First-principles data

formula; symmetry; case; theory; cell parameter a [Å]; unit-cell edge length b [Å]; lattice parameter c [Å]; average distance from the impurity site to the 4 nearest atoms [Å]; relative variation of the volume per atom [%]
Al3AsGa2P4; Cm; lead replacing aluminum (site 2 of 3), substituted fraction x = 1/9; DFT-PBEsol; 6.807; 3.929; 16.12; 2.672; 2.596